DFT results

According to r2SCAN, a Si atom occupying a Ge lattice site (Si_Ge) in Co2Si-type Ni2Ge (Si doping level: 25%) has a density of states within about 0.4 eV of the Fermi level of 0.442 states/eV per atom.
At the PBEsol level, a Si atom occupying an In lattice site (Si_In) in SbIn2Bi3 (P-6m2) (substituted fraction x = 1/8) shows a density of states within about 0.4 eV of the Fermi level of 0.555 states/eV per atom.